First-principles data

Compound  Symmetry  Method  Result
Sr5Zn2Ga5  C2/m, #12  DFT-r2SCAN  mean net atomic charge of Sr from Bader analysis 1.31 e; mean net atomic charge of Zn from Bader analysis -0.60 e; mean net atomic charge of Ga from Bader analysis -1.07 e
Ca2LaAg6  P6/mmm  DFT-r2SCAN  La 5d orbital occupancy per atom 2.3; occupied La 5d band center relative to the Fermi level -2.17 eV; La 4f orbital occupancy per atom 0.2; occupied La 4f band center relative to the Fermi level -2.00 eV; Ag 4d orbital occupancy per atom 9.9; occupied Ag 4d band center relative to the Fermi level -5.02 eV
Y4Mo4O11  Pbam, #55  r2SCAN+U  mean net atomic charge of Y from Bader analysis 2.24 e; mean net atomic charge of Mo from Bader analysis 1.45 e; mean net atomic charge of O from Bader analysis -1.34 e
HfTaFe  I4mm, #107  DFT-r2SCAN  magnitude of C_Q(Ta) 884 MHz; highest pure quadrupole resonance frequency of tantalum 189 MHz; EFG V_zz (Fe) -1.18 ×10²¹ V/m²; η of the EFG at Fe 0.00
Ca12Zn6Al  Im-3  DFT-r2SCAN  C11 48.4 GPa; C12 17.3 GPa; C44 15.9 GPa
Ta7Fe3B8  P6/mmm, #191  DFT-r2SCAN  normalized volume derivative of the magnetic moment, (V/M)(dM/dV) 1.45; B 280 GPa
CaSi2  P4_332, #212  DFT-r2SCAN  intensity reflection coefficient at 450 nm 49 %; intensity reflection coefficient at 550 nm 51 %; intensity reflection coefficient at 633 nm 51 %; intensity reflection coefficient at 650 nm 51 %
BaIrCuAl5  Imm2, #44  DFT-r2SCAN  EFG V_zz (Ba) 10.2 ×10²¹ V/m²; η of the EFG at Ba 0.55; magnitude of C_Q(Ba) 57.9 MHz; highest pure quadrupole resonance frequency of barium 30.4 MHz; EFG V_zz (Cu) 0.81 ×10²¹ V/m²; η of the EFG at Cu 0.53
YAl3Cl12  P3_112, #151  r2SCAN+rVV10  electron effective mass m_n* (density of states) 14 m_0; effective density of states for electrons at T = 300 K 1.3e+21 per cm³; spacing of the two lowest CBs 0.00 eV; effective mass of holes 42 m_0; hole density-of-states effective mass 14 m_0; effective valence band density of states (300 K) 1.3e+21 per cm³
CuMn2(AsO4)2  P-1, #2  r2SCAN+U  net magnetization 0.0 μB/atom
HfZr2Ni2Rh2As4  Pm, #6  DFT-r2SCAN  Hf 5d partial density of states at the Fermi level per eV per Hf atom 0.53; Zr 4d partial density of states at the Fermi level per eV per Zr atom 0.85; Ni 3d partial density of states at the Fermi level per eV per Ni atom 0.63; Rh 4d partial density of states at the Fermi level per eV per Rh atom 1.07; As 4s partial density of states at the Fermi level per eV per As atom 0.020; As 4p partial density of states at the Fermi level per eV per As atom 0.35
CaIn2P2  P6_3/mmc, #194  DFT-r2SCAN  magnitude of C_Q(In) 191 MHz; highest pure quadrupole resonance frequency of indium 31.9 MHz; EFG V_zz (P) -2.33 ×10²¹ V/m²; η of the EFG at P 0.00
Tl3Mn2CrTe6  C2/m, #12  r2SCAN+rVV10  nearest-neighbour bond length d(Cr–Te) 2.78 Å; nearest-neighbour bond length d(Mn–Te) 2.82 Å; nearest-neighbour bond length d(Tl–Te) 3.31 Å
SrBiAs  Cmcm  r2SCAN+rVV10  average Bader volume per Sr atom 20.2 Å3; average Bader volume per Bi atom 37.8 Å3; average Bader volume per As atom 32.1 Å3
NaPb2IO6  P2_1/c, #14  DFT-r2SCAN  electron effective mass m_n* (density of states) 2.2 m_0; effective density of states for electrons at T = 300 K 8.4e+19 per cm³; spacing of the two lowest CBs 0.17 eV; effective mass of holes 2.2 m_0; hole density-of-states effective mass 5.6 m_0; effective valence band density of states (300 K) 3.3e+20 per cm³
Fe5Co3  P4/mmm, #123  DFT-r2SCAN  volume-normalized absorption cross section of a small nanosphere in water (400–700 nm) 14 μm²/μm³; volume-normalized absorption cross section of a small nanosphere in water (700–1350 nm) 6.0 μm²/μm³
ZrRhZnAl  F-43m, #216  DFT-r2SCAN  volume-normalized absorption cross section of a small nanosphere in water (400–700 nm) 11 μm²/μm³; volume-normalized absorption cross section of a small nanosphere in water (700–1350 nm) 2.3 μm²/μm³
Cu4GeP10  R3m, #160  DFT-r2SCAN  E_above_hull 24 meV/atom; cohesive energy per atom 3.69 eV per atom; mass density 3.91 g/cc
Zr2Cr3Mn  C2/m, #12  DFT-r2SCAN  distance between nearest chromium atoms 2.57 Å; nearest-neighbour bond length d(Cr–Mn) 2.57 Å; nearest-neighbour bond length d(Zr–Cr) 2.93 Å
Ag2PtO4  C2/m  DFT-r2SCAN  Ag 4d partial density of states at the Fermi level per eV per Ag atom 0.16; Pt 5d partial density of states at the Fermi level per eV per Pt atom 0.22; O 2p partial density of states at the Fermi level per eV per O atom 0.18
Mg6AlBi  Amm2, #38  DFT-r2SCAN  heat of formation 0.0 eV per atom
Tl3U3NpS8  R-3m, #166  r2SCAN+rVV10  plasma frequency ω_p 1.39 eV; rms Fermi velocity ⟨v_F²⟩^(1/2) 3.05 ×10⁵ m/s; resistivity–mean free path product (ρλ) 78.4 ×10⁻¹⁶ Ω m²; ω_p,min 0.22 eV; largest intraband plasma frequency 1.69 eV; ρλ product along the best axis 52.8 ×10⁻¹⁶ Ω m²
Au6SiBi2  Fm-3m, #225  DFT-r2SCAN  perceptual lightness L* 86; a* coordinate in CIELAB color space -2; b* coordinate in CIELAB colour space 5; CIELAB chroma 5
KCr3Se3  P6_3/m, #176  DFT-r2SCAN  heat of formation -0.8 eV per atom